DFT results

crystal, space group, system, method, remark, result
Rh2O3(II)-type aluminum oxide, -, "vanadium substituting for Al, 12.5% V doping", TASK, -, net spin magnetization integrated over the cell 1.997 Bohr magnetons; maximum atom-resolved spin moment 1.959 Bohr magnetons
aluminum monoxycarbide (Al2CO), "I-42d, No. 122", "F substituting for O (F_O), 1 out of 8", HSE06 hybrid DFT, doubtful, net spin magnetization integrated over the cell 0.000 Bohr magnetons; maximum atom-resolved spin moment 0.000 Bohr magnetons
MnSb2S4, P-1, "P substituting for S (site 4 of 4), 1 in 16", r2SCAN+rVV10, not the ground state, net spin magnetization integrated over the cell 19 Bohr magnetons; maximum atom-resolved spin moment 4.428 Bohr magnetons
fergusonite lutetium niobate, "C2/c, No. 15", "Mn substituting for Lu (Mn_Lu), 1 out of 4", mBEEF, -, net spin magnetization integrated over the cell 4 Bohr magnetons; maximum atom-resolved spin moment 3.743 Bohr magnetons
L12 Mn3Ge, -, "Sn substituting for Mn (Sn_Mn), 1 out of 24", r2SCAN meta-GGA, doubtful, net spin magnetization integrated over the cell 73.01 Bohr magnetons
wolframite-type indium vanadate, -, "Ni substituting for vanadium (Ni_V), 1 out of 4", DFT (PBEsol), -, net spin magnetization integrated over the cell 1 Bohr magnetons; maximum atom-resolved spin moment 0.249 Bohr magnetons
titanium trisulfide (TiS3), "P21/m, No. 11", "Ga substituting for Ti (Ga_Ti), 1 out of 8", r2SCAN+D3(BJ)-ATM, -, net spin magnetization integrated over the cell 1 Bohr magnetons; maximum atom-resolved spin moment 0.127 Bohr magnetons
V2MgCl6, "C2/m, No. 12", "neutral Cl-site vacancy (v_Cl) (next to 2 Mg and 1 V), supercell size: 27 atoms", rVV10, not the ground state, net spin magnetization integrated over the cell 19 Bohr magnetons; maximum atom-resolved spin moment 2.800 Bohr magnetons
HfLa2O5, "Cmcm, No. 63", "neutral H in an interstitial position (H_i), supercell size: 48 atoms", DFT (PBEsol), -, net spin magnetization integrated over the cell 0.993 Bohr magnetons; maximum atom-resolved spin moment 0.038 Bohr magnetons
CoTl3Cl5, "I4/mcm, No. 140", "Rb substituting for Tl (Rb_Tl) (8-fold site), 1 out of 12", BEEF-vdW, -, net spin magnetization integrated over the cell 12 Bohr magnetons; maximum atom-resolved spin moment 2.436 Bohr magnetons
Ga4Al2BP7, R3m, "Ge substituting for Al (site 2 of 2), 1 in 6", DFT-LDA, doubtful, net spin magnetization integrated over the cell 0.401 Bohr magnetons; maximum atom-resolved spin moment 0.057 Bohr magnetons
Ni2CoFeB2, "Cm, No. 8", "Ir substituting for Co (Ir_Co), 1 out of 6", DFT (PBEsol), doubtful, net spin magnetization integrated over the cell 16.86 Bohr magnetons